{"formula": "Ta8PdPt", "sg": "P-1", "xc": "revTPSS", "electronic DOS in a window of about ±0.4 eV centered on the Fermi energy [states/eV per atom]": 0.823}
{"formula": "Ir1 Pd2 Zn5", "sg": "I4/mmm", "case": "Va_Ir× center, supercell of 32 atoms", "xc": "HSE06", "electronic DOS in a window of about ±0.4 eV centered on the Fermi energy [states/eV per atom]": 0.235}
{"formula": "Al2 Ir1 Ta1", "sg": "P4/mmm", "case": "Pb_Al center, 1 out of 16", "xc": "WC", "electronic DOS in a window of about ±0.4 eV centered on the Fermi energy [states/eV per atom]": 0.312}
{"formula": "Ti₂AlN MAX phase", "case": "Ag_Al center, 12.5% Ag substitution", "xc": "PBEsol", "electronic DOS in a window of about ±0.4 eV centered on the Fermi energy [states/eV per atom]": 0.462}
{"formula": "Co1 Ni2 Rh1 Ru1", "sg": "Cm", "xc": "r²SCAN", "electronic DOS in a window of about ±0.4 eV centered on the Fermi energy [states/eV per atom]": 1.141, "spin polarisation near the Fermi level [%]": -20.17, "maximum local spin moment [Bohr magnetons]": 2.063, "mixing enthalpy with respect to Cm RuRhCo₃ and Cm RuRhNi₃ [meV per atom]": 4.701}
{"formula": "Hf4 Nb1 S10", "sg": "C2/m", "case": "Cl_S center (site 3 of 5), 1 out of 30", "xc": "r²SCAN+D3(BJ)-ATM", "remark": "doubtful: the average over energy may be far from the value at the Fermi level itself, and can even change the other way", "electronic DOS in a window of about ±0.4 eV centered on the Fermi energy [states/eV per atom]": 0.205}
{"formula": "Ti₂AlC MAX phase", "sg": "P6₃/mmc", "case": "F_C center, 1 out of 8", "xc": "HISS", "electronic DOS in a window of about ±0.4 eV centered on the Fermi energy [states/eV per atom]": 0.330}
{"formula": "Al6 Nb1 Ti5", "sg": "Immm", "case": "Si_Al center (next to 4 Al, 2 Nb and 6 Ti), 1 out of 18", "xc": "HISS", "electronic DOS in a window of about ±0.4 eV centered on the Fermi energy [states/eV per atom]": 0.436}
{"formula": "Au1 Nb1 Pd14", "sg": "P4/mmm", "xc": "HSE06", "electronic DOS in a window of about ±0.4 eV centered on the Fermi energy [states/eV per atom]": 0.681}
{"formula": "Au2 Ga1 Ti1", "sg": "P4/mmm", "xc": "PBEsol+SOC", "electronic DOS in a window of about ±0.4 eV centered on the Fermi energy [states/eV per atom]": 0.698, "maximum local spin moment [Bohr magnetons]": 0.581, "maximum magnitude of the site-projected orbital moment [Bohr magnetons]": 0.019}
{"formula": "Al1 Ir2 Mg2", "sg": "Immm", "case": "Va_Mg× center, supercell of 30 atoms", "xc": "PBEsol", "electronic DOS in a window of about ±0.4 eV centered on the Fermi energy [states/eV per atom]": 0.450}
{"formula": "Sc2PAs", "sg": "P4/mmm", "case": "neutral As-on-P antisite, 32-atom cell", "xc": "PBEsol", "electronic DOS in a window of about ±0.4 eV centered on the Fermi energy [states/eV per atom]": 0.148}